Computed values

Calculations on a neutral vacant Mg site (Va_Mg) in intermetallic Ca5Mg in P4/mmm, No. 123 (24-atom supercell) with DFT (LDA) yield an electronic density of states near the Fermi level (within about 0.4 eV) of 1.146 states/eV per atom.